Cd4Zn2S3Se3 (No. 156) / PBE+D3 (remark: doubtful: it includes the strain energy of another functional's geometry) / formation energy: -0.7 eV per atom